DFT results

Crystal  Symmetry  Method  Result
Zn3CoO4  Pmn2_1, no. 31  r2SCAN+U  bulk over shear modulus 3.74; longitudinal sound speed 6.02 km/s; transverse sound speed 2.67 km/s; mean sound speed 3.02 km/s; Debye temperature 394 K; minimum lattice thermal conductivity 1.2 W/(m K)
YAuIn5  P4/mmm  r2SCAN meta-GGA  absorption of a small sphere in water (400 to 700 nm) 12 μm²/μm³; absorption of a small sphere in water (700 to 1350 nm) 3.7 μm²/μm³
U3HfZr2N6  C2/m, no. 12  r2SCAN meta-GGA  sizes of spin moments (with spin-orbit coupling, U) 1.52 μB; net spin moment (with spin-orbit coupling) 6.02 μB per formula unit
NaLi4ReO6  C2/m, no. 12  r2SCAN meta-GGA  nearest neighbours (Re–O) 1.87 Å; nearest neighbours (Li–O) 2.03 Å; nearest neighbours (Na–O) 2.21 Å
Sc5Si2Sb2  Cmce, no. 64  r2SCAN meta-GGA  interband ε2 (3 eV) 11; interband ε2 (5 eV) 10
Ta2VRu  P4/mmm  r2SCAN meta-GGA  absorption of a small sphere in water (400 to 700 nm) 11 μm²/μm³; absorption of a small sphere in water (700 to 1350 nm) 4.2 μm²/μm³
Y4ZnBi  F-43m  r2SCAN meta-GGA  net magnetic moment 0.24 μB/atom
Ba3YSb3  C2/c  HSE06 hybrid DFT  theoretical band gap 0.74 eV
CuGaO2  I-42d, no. 122  r2SCAN meta-GGA  mean Bader charge (Cu) 0.70 e; mean Bader charge (Ga) 1.89 e; mean Bader charge (O) -1.30 e
Y2Sc3S6  C2/m, no. 12  r2SCAN meta-GGA  electrons per atom (filled shells, Y 4d) 2.1; electrons per atom (filled shells, Sc 3d) 1.8; electrons per atom (filled shells, S 3p) 4.7; band centre from the Fermi level (filled shells, S 3p) -4.86 eV
Rb3NaIrO6  R-3c, no. 167  r2SCAN meta-GGA  energy above hull 22 meV/atom; cohesive energy 3.77 eV/atom; density 4.90 g/cm³; formation energy with spin-orbit coupling -1.283 eV/atom
Tl2PdF8  C2/m, no. 12  r2SCAN meta-GGA  net magnetic moment 0.00 μB/atom